Calculated properties

Task: estimate the B3LYP-D4/C-PCM with no outer waters result for the [VOF$_2$(OH)$_2$]²⁻ dianion in the aqueous phase (distorted trigonal bipyramidal, doublet).
Answer: smallest bond length between V and F 1.931 Å, maximum bond length r$_{max}$(V–F) 1.941 Å, V–O(oxido) bond length 1.635 Å and V–O$_{OH}$ distance 1.923 Å